Computed values

rev-vdW-DF2 run on reaction Rh(cod)(Cp)* + O* → Rh(Cp)* + cyclo[CH(O)CH2CH2CHCHCH2CH2CH]* on Rh(111) precovered with 5.1 O per nm², 1.57 nm² cell, cod: 1,5-cyclooctadiene (remark: this method missed its lab check on clean surfaces' barriers; the barrier may be too high, as the path starts above the reactants' lowest state; the clean surface's value is doubtful; only an estimate, as no saddle converged; the clean surface's cell may differ in width) finished: TS energy shift, covered minus clean surface, gas-referenced = 2.54 eV
RPBE//rev-vdW-DF2 run on reaction MoH2Cp2* → MoHCp2* + H* on Mo(110) precovered with 1.1 (Cp) per nm², 1.75 nm² surface supercell finished: TS energy shift, covered minus clean surface, gas-referenced = 0.51 eV
optB88-vdW//rev-vdW-DF2 run on N2H4* decomposition to 2 NH2* on the (111) surface of iridium already carrying 1.9 cyclopentadienyl (Cp) groups per square nanometer, 1.61 nm² surface supercell (remark: the same calculation in rev-vdW-DF2 missed its lab check on clean surfaces' barriers; the layer has a lower arrangement that the search missed; the clean surface's cell may differ in width) finished: TS energy shift, covered minus clean surface, gas-referenced = 0.47 eV
r2SCAN+rVV10//rev-vdW-DF2 run on reaction N2H4* → 2 NH2* on Ru(0001) precovered with 3.1 Me-amd per nm², 1.59 nm² cell, Me-amd: N,N'-dimethylacetamidinate (remark: the same calculation in rev-vdW-DF2 missed its lab check on clean surfaces' barriers; the clean surface's cell may differ in width) finished: TS energy shift, covered minus clean surface, gas-referenced = 1.17 eV